Relaxed structures from a DFT study of Te on Ge's site at the perfect screw dislocation in Ge (Fd-3m)

They can include metastable forms and reference structures, such as a clean host or a free molecule. Learned potentials proposed many of the starting structures, and made any amorphous part.

The defect in the dipole's cell (Ge575Te, charge +2), relaxed in r2SCAN:
576
Lattice="21.2816 -19.7002 2.0054 20.7081 19.7002 -2.014 0 0 16.0607" pbc="T T T"
Ge 30.146 10.288 -0.959
Ge 13.866 6.898 -0.658
Ge 27.8 7.045 -0.71
Ge 13.869 9.356 -0.729
Ge 27.82 9.497 -0.73
Ge 16.187 10.191 -0.584
Ge 16.19 12.649 -0.562
Ge 25.482 13.594 -0.594
Ge 18.549 6.129 -0.481
Ge 25.493 6.191 -0.518
Ge 20.861 6.977 -0.46
Ge 20.852 9.436 -0.515
Ge 23.167 10.284 -0.547
Ge 23.165 12.745 -0.511
Ge 18.502 13.496 -0.484
Ge 25.495 3.733 -0.379
Ge 18.483 15.955 -0.368
Ge 23.197 2.877 -0.296
Ge 18.583 3.673 -0.331
Ge 20.789 16.812 -0.334
Ge 20.73 19.267 -0.095
Ge 27.849 -0.417 0.038
Ge 16.449 0.375 -0.028
Ge 40.831 0.391 -0.041
Ge 14.192 -0.477 0.051
Ge 5.845 0.474 0.073
Ge 36.172 3.61 0.073
Te 32.265 3.842 0.137
Ge 25.741 -3.68 0.419
Ge 14.115 -2.939 0.376
Ge 30.086 0.473 0.383
Ge 5.724 2.921 0.358
Ge 28.061 -2.846 0.566
Ge 8.055 3.669 0.62
Ge 11.835 -3.87 0.674
Ge 8.049 6.148 0.726
Ge 11.82 -6.288 0.759
Ge 30.456 -6.975 0.865
Ge 10.359 9.417 1.005
Ge 9.461 -6.956 1.103
Ge 10.363 6.949 1.088
Ge 31.245 7.18 1.09
Ge 31.307 9.6 1.053
Ge 32.769 -6.168 1.21
Ge 12.694 10.192 1.227
Ge 32.756 -3.683 1.3
Ge 28.927 6.316 1.312
Ge 26.66 10.304 1.325
Ge 7.065 -2.769 1.439
Ge 12.758 2.795 1.403
Ge 15.05 6.101 1.399
Ge 17.363 9.388 1.438
Ge 24.339 9.472 1.448
Ge 26.667 12.771 1.366
Ge 15.003 13.494 1.411
Ge 35.082 -2.916 1.514
Ge 28.744 3.895 1.489
Ge 17.37 6.931 1.499
Ge 24.337 7.013 1.499
Ge 19.677 10.235 1.489
Ge 19.672 12.692 1.517
Ge 21.983 13.54 1.518
Ge 4.752 -3.639 1.558
Ge 15.074 3.64 1.555
Ge 22.027 6.161 1.56
Ge 21.959 15.996 1.643
Ge 10.76 -0.566 1.671
Ge 19.751 2.847 1.714
Ge 26.534 2.901 1.689
Ge 22.052 3.702 1.704
Ge 34.98 -0.442 1.759
Ge 26.613 0.432 1.947
Ge 37.314 0.354 1.896
Ge 17.539 -0.458 2.042
Ge 24.357 -0.42 2.017
Ge 2.301 0.434 1.964
Ge 12.976 0.368 1.966
Ge 19.84 0.394 1.993
Ge 6.984 -0.335 2.103
Ge 20.082 -16.854 2.228
Ge 37.179 2.798 2.176
Ge 22.377 -15.989 2.273
Ge 22.225 -3.714 2.31
Ge 17.596 -2.914 2.282
Ge 22.332 -13.532 2.417
Ge 19.949 -7.012 2.439
Ge 22.264 -6.17 2.45
Ge 15.288 -3.752 2.386
Ge 24.529 -2.864 2.358
Ge 4.559 3.739 2.373
Ge 15.345 -13.637 2.542
Ge 17.671 -12.781 2.457
Ge 24.644 -12.689 2.5
Ge 17.647 -10.316 2.522
Ge 24.635 -10.229 2.539
Ge 19.967 -9.471 2.477
Ge 15.303 -6.206 2.527
Ge 26.951 -6.93 2.621
Ge 10.625 -2.888 2.62
Ge 26.951 -9.387 2.682
Ge 29.297 -3.662 2.699
Ge 12.973 -9.469 2.761
Ge 12.987 -7.022 2.756
Ge 29.289 -6.136 2.813
Ge 9.212 3.008 2.753
Ge 9.111 0.6 3.039
Ge 30.07 0.608 3.018
Ge 32.205 3.957 3.007
Ge 32.476 6.365 3.01
Ge 30.129 10.352 3.122
Ge 33.975 -7.052 3.215
Ge 8.289 -6.112 3.189
Ge 11.552 6.111 3.167
Ge 8.313 -3.641 3.288
Ge 31.607 -2.893 3.341
Ge 11.562 3.64 3.313
Ge 13.863 9.395 3.288
Ge 27.813 9.518 3.331
Ge 29.975 3.024 3.381
Ge 13.874 6.929 3.362
Ge 27.792 7.061 3.377
Ge 16.188 10.21 3.418
Ge 16.179 12.672 3.429
Ge 25.479 13.581 3.412
Ge 36.268 -3.736 3.527
Ge 18.544 6.118 3.533
Ge 25.484 6.207 3.519
Ge 20.851 9.428 3.497
Ge 23.165 10.275 3.469
Ge 23.164 12.734 3.5
Ge 18.496 13.508 3.523
Ge 38.586 -2.917 3.648
Ge 3.552 -2.841 3.622
Ge 16.264 2.812 3.624
Ge 20.856 6.969 3.555
Ge 18.478 15.968 3.637
Ge 18.575 3.661 3.684
Ge 25.449 3.751 3.693
Ge 20.784 16.819 3.676
Ge 23.173 2.882 3.76
Ge 38.54 -0.459 3.867
Ge 27.938 -0.354 3.909
Ge 33.936 0.378 3.906
Ge 40.842 0.395 3.938
Ge 20.712 19.274 3.935
Ge 3.393 -0.398 3.959
Ge 20.994 -0.434 4.035
Ge 16.311 0.367 3.996
Ge 23.274 0.426 4.014
Ge 13.992 -0.49 4.103
Ge 5.648 0.457 4.05
Ge 18.816 -16.035 4.222
Ge 23.541 -16.814 4.251
Ge 18.759 -3.738 4.307
Ge 21.064 -2.888 4.286
Ge 31.745 -0.577 4.317
Ge 36.055 3.656 4.297
Ge 18.837 -13.58 4.441
Ge 21.155 -12.729 4.433
Ge 18.789 -6.195 4.441
Ge 25.731 -3.653 4.431
Ge 14.114 -2.937 4.393
Ge 5.733 2.919 4.369
Ge 25.813 -13.506 4.509
Ge 21.138 -10.268 4.487
Ge 16.481 -9.489 4.548
Ge 23.458 -9.426 4.531
Ge 16.474 -7.03 4.52
Ge 23.447 -6.964 4.483
Ge 33.744 2.798 4.49
Ge 14.158 -12.779 4.631
Ge 25.768 -6.12 4.582
Ge 28.049 -2.792 4.552
Ge 28.133 -12.691 4.688
Ge 14.161 -10.32 4.7
Ge 28.13 -10.234 4.705
Ge 11.779 -3.675 4.653
Ge 8.006 3.858 4.673
Ge 11.775 -6.151 4.769
Ge 8.006 6.277 4.755
Ge 30.464 -6.992 4.887
Ge 30.458 -9.453 4.961
Ge 10.365 9.423 5.02
Ge 10.359 6.963 5.095
Ge 31.288 7.077 5.077
Ge 31.329 9.52 5.062
Ge 9.446 -6.901 5.164
Ge 32.818 -6.3 5.211
Ge 32.825 -3.878 5.28
Ge 28.992 6.195 5.333
Ge 12.693 10.204 5.271
Ge 7.078 -2.815 5.424
Ge 15.05 6.086 5.411
Ge 17.363 9.388 5.441
Ge 26.636 10.335 5.355
Ge 26.646 12.788 5.396
Ge 15.018 13.47 5.432
Ge 35.103 -2.931 5.543
Ge 12.772 2.757 5.452
Ge 28.93 3.72 5.507
Ge 17.369 6.927 5.51
Ge 24.326 7.019 5.529
Ge 24.327 9.478 5.474
Ge 19.68 10.234 5.5
Ge 19.675 12.695 5.522
Ge 21.99 13.544 5.527
Ge 4.76 -3.66 5.56
Ge 15.086 3.619 5.575
Ge 22.018 6.167 5.582
Ge 21.969 16.004 5.647
Ge 9.082 0.549 5.679
Ge 19.734 2.85 5.741
Ge 26.632 2.917 5.693
Ge 22.029 3.71 5.742
Ge 35.188 -0.456 5.826
Ge 37.453 0.369 5.933
Ge 26.807 0.466 5.936
Ge 17.534 -0.462 6.01
Ge 6.866 -0.386 5.966
Ge 24.494 -0.402 6.028
Ge 2.302 0.431 6.022
Ge 19.815 0.395 5.986
Ge 12.859 0.324 6.132
Ge 20.017 -16.851 6.201
Ge 37.27 2.813 6.241
Ge 22.338 -15.999 6.258
Ge 22.239 -3.699 6.329
Ge 17.586 -2.916 6.289
Ge 22.329 -13.541 6.427
Ge 15.282 -3.761 6.406
Ge 24.55 -2.848 6.385
Ge 4.553 3.736 6.367
Ge 17.661 -12.757 6.474
Ge 24.645 -12.698 6.512
Ge 17.65 -10.298 6.54
Ge 19.969 -9.459 6.496
Ge 19.957 -7 6.458
Ge 15.302 -6.217 6.534
Ge 22.273 -6.157 6.468
Ge 15.339 -13.592 6.587
Ge 24.631 -10.24 6.552
Ge 26.946 -6.96 6.627
Ge 9.215 2.872 6.617
Ge 12.973 -9.483 6.742
Ge 26.957 -9.425 6.689
Ge 12.978 -7.024 6.719
Ge 29.266 -3.672 6.68
Ge 32.481 3.658 6.743
Ge 29.27 -6.143 6.818
Ge 10.626 -3.017 6.789
Ge 32.525 6.133 6.925
Ge 31.732 -0.619 6.952
Ge 10.729 -0.608 7.065
Ge 30.15 10.293 7.124
Ge 8.262 -6.095 7.24
Ge 31.621 -3.034 7.21
Ge 11.531 6.104 7.174
Ge 33.977 -7.04 7.28
Ge 11.519 3.632 7.295
Ge 27.805 7.053 7.339
Ge 13.87 9.355 7.297
Ge 27.819 9.503 7.315
Ge 8.271 -3.633 7.354
Ge 13.867 6.898 7.37
Ge 16.191 10.186 7.429
Ge 16.197 12.639 7.439
Ge 25.478 13.598 7.446
Ge 36.293 -3.775 7.531
Ge 30.186 2.891 7.453
Ge 25.501 6.198 7.527
Ge 20.849 9.439 7.519
Ge 23.163 10.288 7.492
Ge 23.16 12.749 7.523
Ge 18.506 13.493 7.536
Ge 3.573 -2.843 7.625
Ge 18.547 6.133 7.553
Ge 20.859 6.98 7.579
Ge 18.494 15.95 7.646
Ge 38.597 -2.926 7.668
Ge 16.278 2.821 7.657
Ge 18.579 3.677 7.713
Ge 25.509 3.742 7.7
Ge 20.797 16.811 7.686
Ge 33.88 0.317 7.812
Ge 23.209 2.884 7.764
Ge 38.564 -0.473 7.92
Ge 20.747 19.265 7.919
Ge 3.535 -0.395 7.977
Ge 20.975 -0.43 8.026
Ge 16.45 0.375 8.006
Ge 23.275 0.427 7.984
Ge 40.842 0.395 7.975
Ge 14.193 -0.477 8.085
Ge 27.848 -0.397 8.054
Ge 5.852 0.468 8.098
Ge 23.528 -16.81 8.245
Ge 18.873 -16.023 8.257
Ge 18.753 -3.732 8.319
Ge 21.059 -2.884 8.298
Ge 30.066 0.549 8.327
Ge 36.098 3.622 8.333
Ge 18.844 -13.569 8.449
Ge 21.158 -12.724 8.442
Ge 25.746 -3.673 8.447
Ge 14.116 -2.94 8.409
Ge 5.731 2.917 8.372
Ge 25.815 -13.507 8.53
Ge 21.143 -10.267 8.499
Ge 23.461 -9.426 8.544
Ge 16.466 -7.032 8.538
Ge 23.449 -6.967 8.498
Ge 18.781 -6.191 8.455
Ge 14.149 -12.77 8.649
Ge 16.476 -9.491 8.568
Ge 25.77 -6.134 8.593
Ge 28.066 -2.829 8.591
Ge 33.793 2.735 8.563
Ge 8.059 3.667 8.641
Ge 14.148 -10.303 8.718
Ge 28.125 -10.218 8.749
Ge 11.836 -3.872 8.708
Ge 28.127 -12.671 8.753
Ge 11.823 -6.291 8.796
Ge 8.049 6.145 8.753
Ge 30.461 -6.982 8.893
Ge 30.462 -9.448 8.975
Ge 31.353 6.955 9.024
Ge 10.358 9.411 9.034
Ge 10.362 6.945 9.117
Ge 31.365 9.427 9.05
Ge 9.464 -6.952 9.168
Ge 32.778 -6.188 9.24
Ge 32.787 -3.712 9.329
Ge 28.993 6.28 9.317
Ge 12.694 10.181 9.258
Ge 12.751 2.794 9.436
Ge 29.011 3.863 9.431
Ge 15.047 6.102 9.43
Ge 26.662 10.302 9.367
Ge 26.665 12.769 9.405
Ge 15.028 13.427 9.433
Ge 35.134 -2.994 9.546
Ge 7.062 -2.771 9.483
Ge 17.365 6.937 9.53
Ge 24.344 7.014 9.538
Ge 17.357 9.395 9.467
Ge 24.339 9.474 9.486
Ge 19.672 10.238 9.52
Ge 19.666 12.695 9.548
Ge 4.747 -3.636 9.593
Ge 15.066 3.641 9.588
Ge 22.032 6.163 9.598
Ge 21.977 13.544 9.55
Ge 10.757 -0.567 9.706
Ge 26.725 2.91 9.687
Ge 21.952 16 9.675
Ge 35.061 -0.557 9.783
Ge 19.758 2.85 9.758
Ge 22.064 3.703 9.755
Ge 37.363 0.345 9.929
Ge 24.377 -0.407 10.047
Ge 2.315 0.433 9.983
Ge 12.974 0.367 9.998
Ge 19.841 0.396 10.029
Ge 26.638 0.444 9.977
Ge 17.54 -0.459 10.076
Ge 6.979 -0.336 10.139
Ge 20.09 -16.848 10.208
Ge 37.391 2.802 10.203
Ge 22.384 -15.985 10.269
Ge 22.234 -3.706 10.339
Ge 17.595 -2.916 10.314
Ge 22.331 -13.53 10.439
Ge 15.287 -3.759 10.418
Ge 24.54 -2.854 10.386
Ge 4.573 3.739 10.384
Ge 17.668 -12.767 10.489
Ge 24.643 -12.688 10.525
Ge 19.97 -9.464 10.508
Ge 19.955 -7.005 10.469
Ge 22.269 -6.163 10.48
Ge 15.349 -13.614 10.586
Ge 17.652 -10.307 10.554
Ge 24.636 -10.228 10.567
Ge 26.954 -6.929 10.648
Ge 15.302 -6.216 10.558
Ge 26.952 -9.387 10.71
Ge 29.312 -3.665 10.718
Ge 10.623 -2.89 10.654
Ge 12.986 -9.497 10.784
Ge 12.988 -7.046 10.786
Ge 29.293 -6.138 10.838
Ge 9.204 3.007 10.783
Ge 32.611 3.601 10.843
Ge 32.581 6.077 10.943
Ge 30.101 0.579 10.962
Ge 9.107 0.599 11.075
Ge 30.176 10.243 11.117
Ge 33.98 -7.068 11.249
Ge 8.291 -6.121 11.239
Ge 11.548 6.109 11.198
Ge 8.313 -3.645 11.335
Ge 30.249 2.972 11.341
Ge 11.553 3.639 11.344
Ge 13.86 9.392 11.323
Ge 31.633 -2.914 11.354
Ge 13.87 6.927 11.395
Ge 27.834 7.022 11.378
Ge 27.836 9.483 11.351
Ge 25.474 13.583 11.444
Ge 36.323 -3.834 11.533
Ge 25.517 6.194 11.542
Ge 20.845 9.431 11.529
Ge 16.187 10.201 11.46
Ge 23.159 10.279 11.5
Ge 16.182 12.657 11.478
Ge 23.158 12.738 11.533
Ge 18.538 6.124 11.564
Ge 20.851 6.973 11.585
Ge 18.496 13.501 11.562
Ge 38.612 -2.944 11.672
Ge 3.545 -2.837 11.656
Ge 16.256 2.811 11.654
Ge 18.565 3.664 11.713
Ge 25.564 3.736 11.688
Ge 18.479 15.959 11.678
Ge 20.782 16.817 11.716
Ge 23.249 2.882 11.781
Ge 38.592 -0.487 11.882
Ge 27.979 -0.362 11.92
Ge 34.076 0.235 11.904
Ge 3.388 -0.394 11.992
Ge 16.307 0.365 12.026
Ge 23.292 0.428 12.045
Ge 40.884 0.384 11.962
Ge 20.714 19.27 11.979
Ge 13.988 -0.495 12.133
Ge 21.006 -0.429 12.066
Ge 5.642 0.462 12.084
Ge 23.562 -16.813 12.249
Ge 18.961 -16.026 12.248
Ge 31.803 -0.579 12.249
Ge 18.763 -3.737 12.337
Ge 21.07 -2.884 12.316
Ge 36.307 3.63 12.261
Ge 14.111 -2.944 12.422
Ge 5.721 2.923 12.401
Ge 18.855 -13.572 12.464
Ge 25.815 -13.506 12.534
Ge 21.167 -12.72 12.463
Ge 21.148 -10.261 12.516
Ge 23.453 -6.96 12.512
Ge 18.791 -6.194 12.471
Ge 25.742 -3.652 12.456
Ge 34.116 2.624 12.517
Ge 16.486 -9.492 12.583
Ge 23.466 -9.421 12.56
Ge 16.477 -7.033 12.551
Ge 25.773 -6.118 12.61
Ge 28.062 -2.797 12.571
Ge 14.181 -12.789 12.656
Ge 28.133 -12.692 12.716
Ge 14.171 -10.333 12.734
Ge 28.128 -10.237 12.733
Ge 11.777 -3.688 12.682
Ge 7.997 3.858 12.705
Ge 11.777 -6.168 12.792
Ge 8.003 6.276 12.786
Ge 30.46 -7.001 12.914
Ge 30.456 -9.459 12.989
Ge 31.346 6.89 13.023
Ge 10.356 6.962 13.127
Ge 10.361 9.422 13.053
Ge 31.369 9.396 13.077
Ge 9.469 -6.976 13.181
Ge 32.813 -6.316 13.242
Ge 32.825 -3.898 13.309
Ge 12.689 10.202 13.307
Ge 15.046 6.085 13.443
Ge 29.015 6.161 13.357
Ge 26.644 10.321 13.366
Ge 26.651 12.777 13.415
Ge 35.158 -3.095 13.542
Ge 7.07 -2.807 13.455
Ge 12.764 2.756 13.482
Ge 29.081 3.689 13.453
Ge 17.365 6.929 13.546
Ge 24.333 7.012 13.54
Ge 17.359 9.39 13.485
Ge 24.332 9.472 13.493
Ge 19.676 10.235 13.534
Ge 15.016 13.452 13.49
Ge 4.754 -3.657 13.593
Ge 15.078 3.618 13.605
Ge 22.022 6.164 13.603
Ge 19.672 12.695 13.562
Ge 21.986 13.546 13.562
Ge 9.076 0.551 13.714
Ge 26.733 2.897 13.716
Ge 22.044 3.706 13.74
Ge 21.964 16.005 13.687
Ge 35.293 -0.684 13.781
Ge 19.742 2.848 13.753
Ge 37.497 0.327 13.936
Ge 17.533 -0.465 14.038
Ge 6.859 -0.38 14.001
Ge 19.816 0.393 14.011
Ge 26.846 0.446 13.959
Ge 24.515 -0.402 14.058
Ge 2.303 0.432 14.062
Ge 20.142 -16.86 14.211
Ge 12.855 0.323 14.161
Ge 37.505 2.799 14.195
Ge 22.421 -15.996 14.28
Ge 17.585 -2.919 14.318
Ge 15.28 -3.766 14.436
Ge 22.246 -3.697 14.358
Ge 24.561 -2.849 14.412
Ge 4.555 3.739 14.413
Ge 22.345 -13.539 14.454
Ge 17.683 -12.758 14.511
Ge 24.655 -12.693 14.541
Ge 19.977 -9.456 14.527
Ge 19.961 -6.998 14.488
Ge 22.278 -6.155 14.497
Ge 15.373 -13.623 14.594
Ge 17.66 -10.298 14.572
Ge 24.637 -10.236 14.582
Ge 15.299 -6.224 14.563
Ge 26.961 -9.424 14.718
Ge 12.973 -7.033 14.749
Ge 26.947 -6.959 14.656
Ge 29.262 -3.675 14.703
Ge 9.206 2.874 14.652
Ge 12.975 -9.495 14.759
Ge 29.27 -6.145 14.846
Ge 10.626 -3.019 14.813
Ge 31.706 -0.611 14.885
Ge 10.726 -0.611 15.093
Ge 34.204 2.499 15.06
Ge 32.498 6.393 15.131
Ge 8.267 -6.111 15.237
Ge 31.61 -3.021 15.225
Ge 11.529 6.104 15.205
Ge 33.97 -7.041 15.318
Ge 11.514 3.632 15.328
Ge 8.273 -3.644 15.366
Ge 36.29 -3.796 15.601
Ge 33.938 0.138 15.638
Ge 38.591 -2.936 15.711
Ge 3.568 -2.841 15.661
Ge 16.279 2.82 15.678
Ge 29.845 2.813 15.662
Ge 38.553 -0.482 15.96
Ge 3.529 -0.393 16.018
Ge 23.275 0.421 16.006
Ge 20.974 -0.434 16.051
Ge 23.535 -16.811 16.301
Ge 19.042 -16.025 16.26
Ge 18.752 -3.734 16.348
Ge 21.059 -2.887 16.325
Ge 18.872 -13.576 16.477
Ge 21.176 -12.719 16.475
Ge 21.152 -10.264 16.53
Ge 23.449 -6.968 16.529
Ge 18.781 -6.194 16.485
Ge 25.816 -13.504 16.564
Ge 16.479 -9.492 16.599
Ge 23.467 -9.425 16.575
Ge 16.463 -7.031 16.568
Ge 25.769 -6.139 16.624
Ge 14.181 -12.764 16.677
Ge 14.137 -10.283 16.749
Ge 28.127 -12.668 16.786
Ge 28.126 -10.215 16.781
Ge 30.461 -9.443 17.008
